crystal; space group; case; theory; remark; result
amorphous In-Ga-Zn oxide (In:Ga:Zn = 10:1:1); -; "In atom (bonded to 5 O; to 6 O without the defect; 2.52 Å from the defect) at an O vacancy (charge +2; the missing O was bonded to 4 In; nearest metals In at 2.1 Å, In at 2.2 Å, In at 2.5 Å, In at 2.6 Å and Zn at 3.4 Å)"; r2SCAN meta-GGA; "not checked against measurements; a learned potential made the glass; without the cell's charged background, about 0.2 eV higher per unit of positive charge; with the core hole its sign may differ"; "initial-state In 1s core-level binding energy shift relative to the In average in the defect-free film -0.30 eV; In 1s binding energy shift without final-state effects, relative to the same atom in the absence of the defect 0.03 eV"
reaction Rh(Me-amd)(CO)* → Rh(Me-amd)* + CO* on Si-terminated MnP-type RhSi(011) (axes b < a < c) precovered with 15.2 Si per nm²; -; 1.58 nm² cell, Me-amd: N,N'-dimethylacetamidinate; harmonic transition-state theory on r2SCAN+rVV10//rev-vdW-DF2; "the same calculation in rev-vdW-DF2 missed its lab check on clean surfaces' barriers; the surface itself rearranges; an adsorbed state may be short-lived; the barrier may be far too high, as the path may not begin at the reactant's lowest pose"; "log10 of the forward rate constant in s⁻¹ at 200 °C 1.2; log10 of the forward rate constant in s⁻¹ at 300 °C 3.3; log10 of the forward rate constant in s⁻¹ at 400 °C 4.7"
wurtzite GaN; -; Mn–Li complex (Mn_{Ga}–Liᵢ), minimum-energy configuration at every charge state; HSE06 hybrid DFT; not checked against measurements; "change in defect formation energy at -1.5% volumetric strain under hydrostatic deformation, charge state 0 154 meV; change in defect formation energy at +1.5% volumetric strain under hydrostatic deformation, charge state 0 -152 meV; ΔE_form (-2% biaxial strain, (001) plane, q = 0) 335 meV; ΔE_form (+2% biaxial strain, (001) plane, q = 0) -342 meV; formation energy at -1% strain under [100] uniaxial stress relative to the unstrained crystal, charge state 0, energetically most favourable orientation 48 meV; formation energy at +1% strain under [100] uniaxial stress relative to the unstrained crystal, charge state 0, energetically most favourable orientation -63 meV"
amorphous HfO₂ bearing 6.7 OH groups per square nanometer; -; "Cl atom (bonded to S; accepting an H bond from O; one of 2 alike) of intact adsorbed SOCl2, at a coverage of 0.84/nm²"; r2SCAN on r2SCAN+rVV10 geometries; "one small patch, and a learned potential made the glass; at best metastable, as a reacted form is lower"; "ground-state partial charge on Cl from Bader analysis -0.32 e; spread of the Cl 2p3/2 initial-state shifts across like atoms (highest minus lowest) 0.17 eV"
gas-phase dissociative electron attachment e⁻ + P(NEtMe)2(OH) → P(NEtMe)2 + OH⁻; -; -; r2SCAN-D4//ωB97X-D3(BJ); not checked against measurements; Eth (thermochemical, 0 K) 2.33 eV
reaction Co(Me-amd)2* + H* → Co(Me-amd)* + HMe-amd* on Co/Si-terminated CoSi(100) precovered with 10.2 H per nm²; -; 1.56 nm² cell, HMe-amd: N,N'-dimethylacetamidine, Me-amd: N,N'-dimethylacetamidinate; harmonic transition-state theory on RPBE//rev-vdW-DF2; "a lower minimum lies just before the saddle; DFT didn't follow the whole path; may be too fast, as any rise to the separated fragments isn't counted"; "log10 of the forward rate coefficient in s⁻¹ per surface site at 200 °C, for unit coverages of the reactants 0.1; log10 of the forward rate coefficient in s⁻¹ per surface site at 300 °C, for unit coverages of the reactants 2.5; log10 of the forward rate coefficient in s⁻¹ per surface site at 400 °C, for unit coverages of the reactants 4.2"
Ti2AlN; P63/mmc; Sn on N's site; r2SCAN meta-GGA; -; "QTAIM atomic charge q(Sn) -1.10 e; magnetic moment on the Sn atom 0 μB; defect relaxation volume 28.6 Å^3; minimum Sn-Ti distance 2.42 Å; minimum Sn-N distance 3.04 Å"
near-interface H_i at the GaN(11̄00)/Si₃N₄ interface; -; 5.8 Å into the GaN from interface 2, bonded to 1 Ga + 1 N at charge +1, bonded to 3 Ga at charge -1, Fermi level at the VBM of GaN, against H2 molecules; r2SCAN meta-GGA; "one site in one model; not checked against measurements"; "formation energy, charge state +1 -0.01 eV; formation energy, charge state -1 4.35 eV"
decomposition of surface-bound SiH₂F₂ to surface-bound SiH₂F and F on Si-terminated ZrSi₂(021) (c < a < b); -; -; harmonic transition-state theory on RPBE//rev-vdW-DF2; "DFT didn't follow the whole path; the reactant is unbound in this method, so this means little"; "log10 of the forward rate constant in s⁻¹ at 200 °C 5.5; log10 of the forward rate constant in s⁻¹ at 300 °C 6.6; log10 of the forward rate constant in s⁻¹ at 400 °C 7.4"
(CH₃)₃CNH₂* → (CH₃)₃CNH* + H* on Mo(110) already carrying 5.3 × 10¹⁴ Br adatoms/cm²; -; supercell area of 1.12 nm²; RPBE//rev-vdW-DF2; the layer rearranges into a higher form than its reference, and a lower one may exist; ΔETS relative to the clean surface (gas-phase reference for both) 1.02 eV
2H-MoTe₂ (space group P63/mmc) with V replacing 2% of the Mo atoms (2.6×10²⁰ cm⁻³); -; bulk layered material, ordered neutral dopants, lattice constants fixed at pristine r2SCAN+rVV10 values, SOC neglected; r2SCAN on r2SCAN+rVV10 geometries; not checked against measurements; "host-core-aligned shift of the valence band maximum (VBM) with doping 0.037 eV; Bloch spectral weight of the VB edge 92 %; VBM weight on V 4.7 %; ΔE_CBM (doped minus undoped, host cores aligned) 0.013 eV; fraction of spectral weight preserved at the conduction band edge 99 %; fraction of the conduction band edge state on vanadium 1.3 %"
atomic Sb on a single ZrS₂ sheet (1T polytype, isolated adatom); -; -; transition-state theory on HSE06//r2SCAN+rVV10; "the same calculation in r2SCAN+rVV10 missed its lab check on barriers; the program warned about an electronic state; may depend on the cell and k-mesh; the prefactor is assumed, and may be tenfold off"; "hop frequency per pathway in the easiest direction at 25 °C 920000 s⁻¹; hop frequency per pathway in the easiest direction at 100 °C 2.7e+07 s⁻¹; hop frequency per pathway in the easiest direction at 250 °C 1.4e+09 s⁻¹; hop frequency per pathway in the easiest direction at 400 °C 1.3e+10 s⁻¹"